aluminum nitride (AlN), boron replacing aluminum next to oxygen replacing nitrogen, charge +1, atom: O with 3 Al at 1.83 to 1.84 Å, part of the defect | HSE06 ΔSCF on r2SCAN geometries (remark: such values missed their lab check) | O 1s core-level binding energy shift relative to substitutional O on the N site in charge state +1 -1.23 eV
low-density amorphous InGaZnO4 (5.24 g/cm³), O atom (neighbours Ga at 1.82 Å (which has 3 O), Ga at 1.94 Å (5 O), In at 2.08 Å (6 O); 2.68 Å from the defect) at interstitial H (charge -1; as H on metal; nearest metals Ga at 1.6 Å, Zn at 1.7 Å, In at 3.3 Å, Ga at 3.4 Å and In at 3.4 Å) | r2SCAN ΔSCF (remark: not checked against measurements; a learned potential made the glass; usually not the lowest form at this charge; without the cell's charged background, about 0.2 eV higher per unit of positive charge) | O 1s chemical shift in binding energy, referenced to the average of all O sites in the defect-free film -0.40 eV
Al2O3 on Ga-terminated GaAs(001), O atom (bonded to 1 Al at 1.74 Å and 2 Ga at 1.94 to 1.96 Å; at the interface) in a stack | PBEsol ΔSCF on HSE06 geometries (remark: atoms' shifts narrowly missed their lab check; one small model of the interface) | O 1s core-level shift with respect to the mean binding energy in the a-Al2O3 interior -0.60 eV | ΔEB(O 1s, initial state) relative to the amorphous Al2O3 interior mean 0.51 eV | final-state contribution to the O 1s core-level shift relative to the mean line inside the amorphous Al2O3 -1.11 eV
adsorbate-free Ru(0001), O atom (bonded to C, and to Ru of the surface) of intact adsorbed EtCOOH, coverage 0.99 × 10¹⁴ cm⁻² | r2SCAN ΔSCF on r2SCAN+rVV10 geometries (remark: not checked against measurements) | core-level O 1s binding-energy shift (relative to O bonded to C in gaseous EtCOOH, after adding the adsorbate-free surface's work function) -0.72 eV | initial-state part of the O 1s shift (relative to O bonded to C in gaseous EtCOOH, after adding the adsorbate-free surface's work function) 2.26 eV | final-state (screening) part of the O 1s shift (relative to O bonded to C in gaseous EtCOOH, after adding the adsorbate-free surface's work function) -2.98 eV
a-In–Ga–Zn–O with cation ratio In:Ga:Zn = 2:2:1, O atom (of a hydroxyl; neighbours Ga at 1.82 Å (which has 4 O), In at 2.13 Å (6 O); H at 1.010 Å; 1.01 Å from the defect) at interstitial H (charge +1; as a hydroxyl; nearest metals Ga at 2.3 Å, Ga at 2.3 Å, Zn at 2.4 Å, Zn at 2.5 Å and In at 2.6 Å) | HSE06 ΔSCF on r2SCAN geometries (remark: a learned potential made the glass; includes a lasting rearrangement of the glass; without the cell's charged background, about 0.2 eV higher per unit of positive charge) | O 1s chemical shift in binding energy, referenced to the average of all O sites in the defect-free film 1.00 eV
a-In–Ga–Zn–O with cation ratio In:Ga:Zn = 1:1:2, O atom (neighbours Ga at 1.92 Å (which has 4 O), Ga at 1.99 Å (4 O), In at 2.10 Å (5 O), Zn at 2.32 Å (4 O); 3.8 Å from the defect) at an O vacancy (charge +2; the missing O was bonded to 2 Ga and 1 Zn; nearest metals Zn at 1.9 Å, Ga at 2.2 Å, Zn at 2.5 Å, Zn at 2.6 Å and Ga at 2.9 Å) | HSE06 ΔSCF on r2SCAN geometries (remark: not checked against measurements; a learned potential made the glass; includes a lasting rearrangement of the glass; without the cell's charged background, about 0.2 eV higher per unit of positive charge) | O 1s chemical shift in binding energy, referenced to the average of all O sites in the defect-free film 1.14 eV
bare m-ZrO2(-111) surface, O atom (bonded to Mo, and to Zr of the surface) of intact adsorbed MoO2Cl2, coverage 0.75 × 10¹⁴ cm⁻² | HSE06 ΔSCF on r2SCAN+rVV10 geometries (remark: not checked against measurements; at best metastable, as a reacted form is lower) | O 1s core-level shift (CLS) from the line of O bound to Mo in gas-phase MoO2Cl2 -2.64 eV
quartz (SiO2) (P3221), nitrogen replacing oxygen next to an oxygen monovacancy, charge -1, atom: O with 2 Si at 1.61 to 1.67 Å, 2.5 Å from the defect | PBEsol ΔSCF on r2SCAN geometries (remark: such values missed their lab check) | O 1s core-level binding energy shift from the defect-free crystal -1.65 eV
cubic Y2O3 (Ia-3), yttrium monovacancy next to hydrogen in an interstitial position, charge -2, on the Y site with 6 O at 2.25 to 2.33 Å, atom: O with 1 H at 0.98 Å and 3 Y at 2.33 to 2.42 Å, 1.0 Å from the defect | PBEsol ΔSCF on r2SCAN geometries (remark: such values missed their lab check) | O 1s core-level binding energy shift from the defect-free crystal 1.36 eV
c-In2O3, mercury replacing indium, charge -1, on the In site with 6 O at 2.13 to 2.23 Å, atom: O with 3 In at 2.09 to 2.17 Å and 1 Hg at 2.41 Å, 2.4 Å from the defect | PBEsol ΔSCF on r2SCAN geometries (remark: such values missed their lab check) | O 1s core-level binding energy shift from the defect-free crystal -0.66 eV
adsorbate-free Ir(111), O atom (bonded to 2 O, and to Ir of the surface) of intact adsorbed O3, coverage 0.98 × 10¹⁴ cm⁻² | RPBE ΔSCF on r2SCAN+rVV10 geometries (remark: not checked against measurements; at best metastable, as a reacted form is lower) | core-level O 1s binding-energy shift (relative to O bonded to 2 O in gaseous O3, after adding the adsorbate-free surface's work function) -8.88 eV
amorphous In-Ga-O with In:Ga = 1:1, O atom (neighbours Ga at 1.92 Å (which has 5 O), In at 2.15 Å (6 O), In at 2.22 Å (6 O), In at 2.28 Å (6 O)), pristine, quenched model 1 | r2SCAN ΔSCF (remark: not checked against measurements; a learned potential made the glass) | O 1s chemical shift in binding energy, referenced to the average of all O sites in the defect-free film 0.02 eV
SiO2 on Si(001) (model 2), O atom (bonded to 2 Si at 1.61 to 1.62 Å with an angle of 170°; 2.3 Å from the defect's centre; 2.1 Å into the amorphous SiO2 from the interface) at an O vacancy (charge 0; 0.2 Å into the amorphous SiO2 from the interface) in a stack | PBEsol ΔSCF on HSE06 geometries (remark: atoms' shifts narrowly missed their lab check; one small model of the interface) | O 1s BE shift (reference: mean peak position inside the amorphous SiO2, defect absent) -0.49 eV | oxygen 1s chemical shift excluding final-state screening, referred to the average photoemission line inside the amorphous SiO2 film without the defect 0.11 eV | screening contribution to the O 1s binding-energy shift with respect to the average inside the a-SiO2 without the defect -0.60 eV
amorphous In-Zn oxide (In:Zn = 2:1), O atom (neighbours In at 2.12 Å (which has 5 O), In at 2.15 Å (6 O), In at 2.39 Å (6 O), In at 2.40 Å (6 O)), defect-free, quenched sample 2 | LAK ΔSCF on r2SCAN geometries (remark: not checked against measurements; a learned potential made the glass) | O 1s chemical shift in binding energy, referenced to the average of all O sites in the defect-free film 0.39 eV
orthorhombic Hf0.5Zr0.5O2 thin film between (111)-oriented TiN electrodes, with 5.6 additional oxygen atoms per square nanometer, O atom (bonded to 2 Ti at 2.02 to 2.19 Å and 2 Zr at 2.14 to 2.23 Å; 1.6 Å into the orthorhombic Hf0.5Zr0.5O2 from the electrode's outer plane that the polarization points away from) in a stack | PBEsol ΔSCF on r2SCAN geometries (remark: atoms' shifts narrowly missed their lab check; one small model of the interface; the oxide has a head-to-head domain wall; the shift's zero is unsure by a few tenths of an eV) | O 1s core-level shift (CLS) from the BE averaged over sites in orthorhombic Hf0.5Zr0.5O2 between 3 and 5.5 Å from the metal -1.02 eV | initial-state part of the O 1s shift (relative to the mean line 3 to 5.5 Å from the metal in the orthorhombic Hf0.5Zr0.5O2) -0.50 eV | final-state (screening) part of the O 1s shift (relative to the mean line 3 to 5.5 Å from the metal in the orthorhombic Hf0.5Zr0.5O2) -0.52 eV
a-In–Ga–Zn–O with cation ratio In:Ga:Zn = 5:1:3, O atom (neighbours Ga at 1.84 Å (which has 4 O), Zn at 1.96 Å (4 O), In at 2.01 Å (5 O); 2.9 Å from the defect) at an O vacancy holding one H (charge +1; as H on metal; the missing O was bonded to 2 In and 2 Zn; nearest metals Zn at 1.7 Å, In at 2.5 Å, In at 2.7 Å, Zn at 2.8 Å and Ga at 3.1 Å) | LAK ΔSCF on r2SCAN geometries (remark: not checked against measurements; a learned potential made the glass; includes a lasting rearrangement of the glass; without the cell's charged background, about 0.2 eV higher per unit of positive charge) | O 1s chemical shift in binding energy, referenced to the average of all O sites in the defect-free film -0.04 eV
SiO2 on Si0.75Ge0.25(001) strained to Si, O atom (bonded to 2 Si at 1.64 Å with an angle of 133°; 2.3 Å from the defect's centre; 0.4 Å into the amorphous SiO2 from the interface) at a regular Si-Si bond (charge 0; 1.4 Å into the Si0.75Ge0.25 from the interface) in a stack | r2SCAN ΔSCF on HSE06 geometries (remark: atoms' shifts narrowly missed their lab check; one small model of the interface; the alloy is an ordered stand-in; atoms move off their sites) | O 1s BE shift (reference: mean peak position inside the amorphous SiO2, defect absent) -0.95 eV
Si(001)/SiO2/Hf0.5Zr0.5O2 stack, O atom (bonded to 1 Zr at 2.08 Å and 2 Hf at 2.12 to 2.16 Å; 4.4 Å into the amorphous Hf0.5Zr0.5O2 from the SiO2/Hf0.5Zr0.5O2 interface nearest the channel's upper face) in a stack | PBEsol ΔSCF on HSE06 geometries (remark: atoms' shifts narrowly missed their lab check; one small model of the interface; a final state kept from drawing electrons into an empty level; includes this model's interface dipole) | O 1s binding energy shift with respect to the average peak position within the amorphous SiO2 on the upper surface of the channel -1.69 eV | O 1s binding energy shift due to initial-state effects, relative to the line averaged over the interior of the amorphous SiO2 film on the channel's upper side -0.24 eV | O 1s BE shift due to final-state effects, relative to the average line inside the amorphous SiO2 layer on the upper side of the channel -1.45 eV
a-In–Ga–Zn–O with cation ratio In:Ga:Zn = 1:2:1, O atom (of a hydroxyl; neighbours Ga at 1.81 Å (which has 4 O), In at 2.09 Å (5 O); H at 1.025 Å; 1.02 Å from the defect) at an O vacancy holding two H (charge +2; as one H on metal and a hydroxyl; the missing O was bonded to 1 Ga and 3 Zn; nearest metals Zn at 1.8 Å, Zn at 1.9 Å, Zn at 2.1 Å, Ga at 2.4 Å and In at 3.4 Å) | HSE06 ΔSCF on r2SCAN geometries (remark: a learned potential made the glass; without the cell's charged background, about 0.2 eV higher per unit of positive charge) | O 1s chemical shift in binding energy, referenced to the average of all O sites in the defect-free film 1.22 eV
α-Al2O3 (R-3c), interstitial Al, charge -1, atom: O with 4 Al at 1.82 to 2.33 Å, 3.3 Å from the defect | r2SCAN ΔSCF (remark: such values missed their lab check) | O 1s core-level binding energy shift from the defect-free crystal -1.03 eV | initial-state term of ΔEB(O 1s) (defective minus perfect crystal) -0.78 eV | screening contribution to the O 1s binding-energy shift with respect to the pristine crystal -0.25 eV
clean (110) surface of RuAl, O atom (bonded to Mo) of intact adsorbed MoO2Cl2, coverage 1.00 × 10¹⁴ cm⁻² | PBEsol ΔSCF on r2SCAN+rVV10 geometries (remark: not checked against measurements; partly dissociated, with a bond stretched by over 18%; at best metastable, as a reacted form is lower) | ΔBE(O 1s) vs. O bonded to Mo in MoO2Cl2(g) (adsorbate-free surface work function Φ added) -3.50 eV
diamond cubic Si (Fd-3m), Zn on Si's site next to interstitial O, charge 0, atom: O with 2 Si at 1.73 Å and 1 Zn at 2.05 Å, part of the defect | PBEsol ΔSCF on r2SCAN geometries (remark: such values missed their lab check; one k-point can split like atoms by about 0.3 eV) | O 1s BE shift referenced to the O_i defect with charge 0 0.63 eV
HfSiO4 (I41/amd), nitrogen replacing oxygen next to hydrogen in an interstitial position, charge 0, atom: O with 1 Si at 1.63 Å and 2 Hf at 2.14 to 2.29 Å, 2.1 Å from the defect | HSE06 ΔSCF on r2SCAN geometries (remark: such values missed their lab check) | O 1s core-level binding energy shift from the defect-free crystal 0.09 eV
OH/H-terminated Si0.5Ge0.5(100) (OH on Si and H on Ge of each dimer, alternating sides along the row), O atom (bonded to Mo; one of 2 alike) of intact adsorbed MoO2Cl2, coverage 0.82 × 10¹⁴ cm⁻² | HSE06 ΔSCF on r2SCAN+rVV10 geometries (remark: not checked against measurements; one random arrangement of the alloy; at best metastable, as a reacted form is lower; less sure, as electrons probably drifted into a level that the hole pulls down) | O 1s core-level shift (CLS) from the line of O bound to Mo in gas-phase MoO2Cl2 -3.05 eV